Calculated properties

## tetragonal Ti₅PbBa₄O₁₅ (P4/mmm), -1.5% [110] uniaxial strain, lateral dimensions fixed
DFT-PBE results
mean electron effective mass: 0.64 electron masses

## GeBiSbTe4 (I-4m2)
DFT-PBE results
lattice constant a: 6.178 Å
lattice constant c: 12.28 Å
density: 6.472 g/cm³
mean distance to the nearest neighbour: 3.038 Å